Computed values

formula	case	functional	remark	relative energy with respect to the ferroelectric Pca2_1 phase [meV per formula unit]
dual cation-doped m-ZrO2 (P21/c) with Y on 12.5% and Ge on 6.25% of cation sites and charge-compensating vacancies on 3.12% of O sites	zero external stress, random alloy modelled by one Zr26Y4Ge2O62 SQS	HSE06 on r2SCAN+rVV10 geometries	not checked against measurements; the polar phase is strongly distorted	-22.0
ZrO2:Sr,W (3.12 and 3.12 cat%, respectively) in the monoclinic P21/c phase	zero external stress, random alloy modelled by one Zr30SrWO64 SQS	r2SCAN+rVV10	not checked against measurements	-25.7
ZrO2 in the tetragonal P42/nmc structure with Sc replacing 3.12% of the cations and Cl replacing 1.56% of the anions	zero external stress, random alloy modelled by one Zr31ScO63Cl SQS	HSE06 on r2SCAN+rVV10 geometries	the same calculation in r2SCAN+rVV10 missed its lab check	38.1
yttrium and vanadium co-doped HfO2, antipolar orthorhombic phase (Pbca), at 9.38% and 9.38% of cation sites, respectively	zero external stress, random alloy modelled by one Hf26Y3V3O64 SQS	r²SCAN	not checked against measurements	24.1
antipolar orthorhombic (Pbca) Hf0.25Zr0.75O2 with Mg on 3.12% of the cation sites and compensating vacancies on 1.56% of the O sites	stress-free, one quasi-random Zr24Hf7MgO63 cell	HSE06 on r2SCAN+rVV10 geometries	not checked against measurements	-6.2
HfO2 in the orthorhombic Pbcn structure with 6.25% Tm on the cation sublattice and 1.56% charge-compensating vacancies on the O sublattice	zero external stress, random alloy modelled by one Hf30Tm2O63 SQS	HSE06 on r2SCAN+rVV10 geometries	not checked against measurements	29.6
dual cation-doped m-HfO2 (P21/c) with La on 12.5% and Si on 6.25% of cation sites and charge-compensating vacancies on 3.12% of O sites	zero external stress, random alloy modelled by one Hf26La4Si2O62 SQS	r2SCAN+rVV10	not checked against measurements; a more distorted form of the stress-free monoclinic phase is lower	23.9
tetragonal P42/nmc phase of Hf0.75Zr0.25O2 with 6.25% of the O sublattice left vacant without charge compensation	zero external stress, random alloy modelled by one Hf24Zr8O60 SQS	r²SCAN	the same calculation in r2SCAN+rVV10 missed its lab check; the tetragonal cell has distorted in this method	49.0